crystal  space group  case  functional  remark  result
a-In2O3  -  O atom (bonded to 3 In; 3.46 Å from the defect) at interstitial H (charge +1; as a hydroxyl; nearest metals In at 2.6 Å, In at 2.7 Å, In at 3.1 Å, In at 3.3 Å and In at 3.4 Å)  r2SCAN  such values missed their lab check; a learned potential made the glass; includes a lasting rearrangement of the glass  oxygen-17 quadrupolar coupling C_Q 4.18 MHz; quadrupolar asymmetry parameter ηQ 0.47
pristine AlN(10-10)  -  ordered monolayer of the sulfonic acid C18H38O3S (R-SO3H → RSO3* + H*, R = octadecyl, H* on a surface anion)  BEEF-vdW on rev-vdW-DF2 geometries  this kind of calculation missed its lab check  surface coverage that minimizes the energy per molecule (out of 2.59, 3.24 and 4.32) 3.24 molecules/nm²
α-cristobalite SiO2(101) slab bearing 4.9 single silanols (≡Si-OH) per square nanometer of surface  -  band of the O-H stretch of OH bonded to Hf and Zr (one mode per cell) at the reacting site after the step Zr-O-H* + HfCl4 → Zr-O-HfCl3* + HCl (earlier: ZrCl4 binds at O-H and loses Cl as HCl, then H2O replaces the grafted group's Cl with OH, releasing HCl (three times)), 1.6 nm² cell  PBEsol  such values missed their lab check in r2SCAN+rVV10; the product may have lower forms  band position (harmonic approximation) 3686 cm-1
Σ = 3 [1-10] symmetric tilt boundary on (112) in face-centered cubic Ir  -  pulled along its normal at 0 K with the lateral lattice held, 32-site bicrystal 2.7 Å across at its narrowest with boundaries 13 Å apart, 450 eV cutoff  r2SCAN  not checked against measurements; usually a few % past an instability  theoretical tensile strength (peak normal stress) 36.5 GPa
amorphous GaZnO_x (Ga/Zn = 1/2)  -  Zn atom (bonded to 4 O; 3.37 Å from the defect) at an O vacancy (charge 0; the missing O was bonded to 1 Ga and 2 Zn; nearest metals Zn at 1.3 Å, Ga at 1.6 Å, Zn at 2.2 Å, Zn at 3.4 Å and Ga at 3.4 Å)  r2SCAN  not checked against measurements; a learned potential made the glass; with the core hole its sign may differ  ΔEB(Zn 1s, initial state) with respect to the pristine-film Zn average -0.34 eV; initial-state Zn 1s core-level binding energy shift relative to the same atom in the defect-free structure 0.11 eV
F-43m GaP containing 3.9×10²⁰ cm⁻³ of S_P defects (1.56% of P sites)  -  periodic array of neutral dopants, at the undoped r2SCAN lattice, no spin-orbit coupling  r2SCAN  not checked against measurements; the sampled k-points may miss some valleys  penetration of the Fermi level into the conduction band 0.133 eV
the reaction Ni(iPr-amd)2* → Ni(iPr-amd)* + iPr-amd* on Al/Ni-terminated NiAl(110) precovered with 3.0 C2H5 per nm²  -  1.64 nm² cell, iPr-amd: N,N'-diisopropylacetamidinate  r2SCAN+rVV10//rev-vdW-DF2  the same calculation in rev-vdW-DF2 missed its lab check on clean surfaces' barriers; the surface itself rearranges; DFT didn't follow the whole path  activation energy from the adsorbed reactant 0.76 eV
SiHCl3* → SiCl3* + H* on Si-terminated tetragonal WSi2(112) with 14.5 preadsorbed Si atoms/nm²  -  1.24 nm² cell  harmonic transition-state theory on r2SCAN+rVV10//rev-vdW-DF2  the same calculation in rev-vdW-DF2 missed its lab check on clean surfaces' barriers; the surface itself rearranges; the search may have missed a lower arrangement of the layer  log10(k_rev/s⁻¹) at 300 °C, per site at unit coverages -5.3
polar o-Hf0.5Zr0.5O2 with 12.5% of the cations replaced by Eu and 3.12% of the O sites left vacant as compensation  -  stress-free, one quasi-random Hf14Zr14Eu4O62 cell, single domain, axis 1 the long one and 3 along the polarization as counted from fluorite  HSE06  not checked against measurements  elastic constant C44 76 GPa; elastic constant C55 56 GPa; elastic constant C66 96 GPa
In-Ga-Zn oxide (amorphous, 1:1:2 metal atomic ratio)  -  Zn atom (bonded to 4 O; 3.42 Å from the defect) at an O vacancy holding one H (charge +1; as H on metal; the missing O was bonded to 1 Ga and 2 Zn; nearest metals Ga at 1.9 Å, Zn at 1.9 Å, Zn at 2.5 Å, Ga at 3.3 Å and Zn at 3.4 Å)  r2SCAN  not checked against measurements; a learned potential made the glass; without the cell's charged background, about 0.2 eV higher per unit of positive charge; with the core hole its sign may differ  ΔEB(Zn 1s, initial state) with respect to the pristine-film Zn average -0.19 eV; initial-state Zn 1s core-level binding energy shift relative to the same atom in the defect-free structure 0.04 eV
O2 adsorbed on bare Ru(10-10)  -  coverage 1.09 per nm², intact  r2SCAN+rVV10  at best metastable, as a reacted form is lower in r2SCAN+rVV10  surface deformation energy 0.26 eV; ΔE_def of the adsorbate 1.20 eV; interaction energy of the strained adsorbate and surface in the distortion/interaction analysis -3.59 eV; nonlocal correlation contribution to the adsorption energy (dispersion) -0.20 eV; ΔZPVE upon adsorption 0.03 eV; maximum harmonic frequency of the adsorbate 857 cm-1
amorphous In-Zn oxide (In:Zn = 1:1)  -  In atom (neighbours O at 2.10, 2.17, 2.18 and 2.20 Å; H at 1.83 Å; nearest metal In at 3.25 Å; 1.83 Å from the defect) at an O vacancy holding one H (charge 0; as H on metal; the missing O was bonded to 3 In; nearest metals In at 2.0 Å, In at 2.3 Å, Zn at 2.8 Å, In at 2.8 Å and Zn at 3.2 Å)  LAK on r2SCAN geometries  not checked against measurements; a learned potential made the glass; it may ionize in a larger cell; the isotropic part lacks core polarization; this form is never the stable one in HSE06  ¹¹⁵In isotropic hyperfine coupling constant -76.7 MHz; principal value of A(¹¹⁵In) with the smallest magnitude -69.6 MHz; ¹¹⁵In A-tensor principal value (middle by absolute value) -79.4 MHz; ¹¹⁵In hyperfine coupling tensor principal component (largest in magnitude) -81.2 MHz
a Si vacancy near the interface of Si2N2O on Si(001)  -  0.9 Å into the Si from interface 1, at a site bonded to 2 N + 2 Si, Fermi level at the VBM of Si, against Si  r2SCAN  one site in one model; a nearby site is lower; a lower state of another sort isn't counted; includes a wider rearrangement of the stack; the carrier is trapped on other atoms nearby; its rebonding leaves an atom further out short of a bond; not checked against measurements  formation energy of the +1 charge state 3.89 eV; formation energy of the 0 charge state 4.08 eV; formation energy of the -1 charge state 4.75 eV
amorphous Ga2O3  -  O atom (bonded to 3 Ga; 2.70 Å from the defect) at an O vacancy holding one H (charge +1; as H on metal; the missing O was bonded to 3 Ga; nearest metals Ga at 1.8 Å, Ga at 2.2 Å, Ga at 2.3 Å, Ga at 3.1 Å and Ga at 3.6 Å)  LAK on r2SCAN geometries  such values missed their lab check; a learned potential made the glass  oxygen-17 quadrupolar coupling C_Q 4.33 MHz
2H-MoSe2  -  Sr at the Mo position (SrMo)  r2SCAN+rVV10  this charge state isn't settled  shortest Sr–Se bond length, q = -1 2.78 Å; off-center displacement of Sr (charge state -1) 0.03 Å
SiH3CH3* → SiH2CH3* + H* on Cl-precovered, Si-terminated TaSi2(10-12) (9.2 Cl/nm²)  -  1.53 nm² cell  harmonic transition-state theory on rev-vdW-DF2  this method missed its lab check on clean surfaces' barriers; the layer has a lower arrangement that the search missed; the surface itself rearranges; the layer rearranges into a higher form than its reference, and a lower one may exist; may include a further rebuilding of the surface; the layer is metastable  common logarithm of the reaction probability per surface collision from the gas phase at 300 °C, layer blocking not included -11.4
tetragonal SrTiO3  I4/mcm  Ni on Ti's site, net spin 0 μB at charge 0 and 1 μB at charge -1  HSE06  one charge is never the lowest (negative U); the carrier changes its orbital on the way; depends on the cell's size; may include a distortion of the host itself; from an extrapolated curve; such barriers missed their lab check, and real ones can be far lower  classical electron-capture energy barrier from the crossing of the configuration-coordinate curves, initial charge 0 0.31 eV
cubic ordered In0.25Al0.75As  P-43m  Co at an interstitial site (Co_i), an ordered alloy, with the pure elements as reservoirs  r2SCAN with HSE06 band edges  a lower state may be missing; not checked against measurements  formation energy with the Fermi level at midgap 1.75 eV; ground-state defect charge for EF − EV = Eg/2 1 e
magnesium at the coincidence-lattice interface of rhodium (111) with the nitrogen-terminated (111) face of TiN  -  one solute atom per 1.00 nm², matched at 16:13 surface cells, rotated by 13.9°, TiN strained by -0.4% and -0.4%  RPBE  the same calculation in r2SCAN missed its lab check; an idealized interface, with no sites tried inside the TiN  Rice-Wang change in cleavage work per impurity atom (negative when embrittling), impurity left on the TiN side of the cleaved interface -0.20 eV
ordered Hf0.5Zr0.5O2  Pc  S at the O position (SO), on the O site with 2 Hf + 1 Zr neighbours at a mean 2.11 Å, net spin 0 μB at charge +4 and 1 μB at charge +3, in a metastable form at charge +4  HISS + one-dimensional multiphonon theory with HSE06 coupling  it has rearranged away from the named sites; one charge is never the lowest (negative U); the host also self-traps holes; the repulsion is overstated; such values missed their lab check badly, and real capture can be far faster  σp (direct multiphonon, 300 K, q = +3) 1.8e-19 cm²
surface reaction hfac(ads) + HCOOH(ads) → Hhfac(ads) + HCOO(ads) on Rh(100)  -  Hhfac: hexafluoroacetylacetone (enol), hfac: hexafluoroacetylacetonate  RPBE//rev-vdW-DF2  not checked against measurements  ΔE_rxn (species adsorbed separately) -0.48 eV
the aqueous oxidation of the Ga-As bond of Ga(OH)2(H2O)-AsH2 (a cluster model of GaAs) by H2O2  -  6 further explicit waters, etchant at 1 mol/L, an alternative to the lowest path found, one-step oxidation  PBE0-D3(BJ)/SMD//B3LYP-D4  this method missed its lab check; a closed shell was kept, though an open one is lower; the metal has fewer neighbors than in many solids, so may react far more easily than its film; the metal may hold too few waters; ωB97M-V's barriers on metals are below measured ones  overall free-energy barrier ΔG‡ (25 °C, largest climb from the reactants or any earlier minimum) 110.7 kJ/mol
diffusion of the interstitial O in bulk IrAl  -  -  PBEsol  the same calculation in r2SCAN missed its lab check  activation barrier for migration 0.29 eV
gaseous SnH(OMe)3  -  name: hydridotrimethoxotin  G0W0@ωB97X-D3(BJ)//ωB97X-D3(BJ)  not checked against measurements  ionisation energy of occupied level 8, counted from the highest, degenerate levels grouped 15.8 eV; ionisation energy of occupied level 9, counted from the highest, degenerate levels grouped 17.7 eV; ionisation energy of occupied level 10, counted from the highest, degenerate levels grouped 22.1 eV; ionisation energy of occupied level 11, counted from the highest, degenerate levels grouped 30.3 eV
2H-WSe2  -  Re at the W position (ReW), 2H polytype, at the measured lattice, charge -1  r2SCAN  -  average Bader charge of 6 Se atoms 2.5 Å from the defect center -0.48 e; average Bader charge of 2 W atoms 3.0 Å from the defect center 1.08 e; average Bader charge of 2 W atoms 3.3 Å from the defect center 1.12 e; average Bader charge of 2 W atoms 3.6 Å from the defect center 1.06 e; average Bader charge of 3 Se atoms 4.0 Å from the defect center -0.56 e; average Bader charge of 2 Se atoms 5.5 Å from the defect center -0.56 e
SiH4 on Si-terminated tetragonal MoSi2(112) with 6.5 preadsorbed Br atoms per nm²  -  1.24 nm² cell  optB88-vdW//rev-vdW-DF2  the same calculation in rev-vdW-DF2 missed its lab check on clean surfaces; the surface itself rearranges; the layer has a lower arrangement that the search missed  adsorption energy ΔE_ads (exothermic negative) -0.31 eV; E_ads − E_ads(clean surface), positive if weaker -0.03 eV
trigonal Nb2N  P-31m  Be at the Nb position (BeNb)  r2SCAN  not checked against measurements  defect formation energy of dissolved Be, chemical potentials fixed by bulk Be and bulk Nb 2.41 eV
oxygen interstitial in melt-quenched amorphous InGaZnO4 (3 K/ps)  -  at a site where it rests at charge 0 as a peroxide ion, with O bonded to Zn at 2.08 Å, Ga at 2.20 Å, Zn at 2.21 Å, and O bonded to Ga at 1.93 Å, In at 2.20 Å  HSE06 (relaxed in HSE06)  a learned potential made the glass; not checked against measurements, and a related check on crystals missed; the RPA puts such levels lower in energy; one site in one model; includes a lasting rearrangement of the glass  transition level (0/2-) below Ec 1.09 eV
Os  P63/mmc  free-standing 1.08 nm thick (0001) film, 5 atomic layers, with 7.7 O atoms/nm² adsorbed in an ordered layer on the top face  PBEsol on rescaled r2SCAN geometries  not checked against measurements  [E(slab + n O) − E(slab) − (n/2) E(O2)]/n without ZPE -2.81 eV
N vacancy near the interface of Si3N4 on the polar faces of Al0.25Ga0.75N  -  1.4 Å into the Al0.25Ga0.75N from interface 1, the metal face, (0001), of Al0.25Ga0.75N against Si3N4  HSE06  one site in one model; a metastable level; this method missed its lab check  trap energy ET − EV for the +3/+2 transition, with respect to the Al0.25Ga0.75N valence band 0.74 eV; trap energy ET − EV for the +2/+1 transition, with respect to the Al0.25Ga0.75N valence band 0.55 eV
Na adatom on bare RuAl(110)  -  -  transition-state theory on RPBE with rev-vdW-DF2's prefactor  the same calculation in r2SCAN+rVV10 missed its lab check on barriers; the prefactor is assumed, and may be tenfold off; only a scale, as the barrier is under 3 kT  rate constant k_hop(25 °C) per path, easiest direction 9.9e+10 s⁻¹; rate constant k_hop(100 °C) per path, easiest direction 1.8e+11 s⁻¹; rate constant k_hop(250 °C) per path, easiest direction 3.5e+11 s⁻¹; rate constant k_hop(400 °C) per path, easiest direction 5e+11 s⁻¹
pristine (111) facet of Ag  -  ordered monolayer of the carboxylic acid C7H5F9O2 (R-COOH → RCOO* + ½ H2, R = 1H,1H,2H,2H-perfluorohexyl), 2.78 molecules per nm², 1 per cell  BEEF-vdW on rev-vdW-DF2 geometries  this kind of calculation missed its lab check; such changes were mostly too negative  work function change upon coating 1.37 eV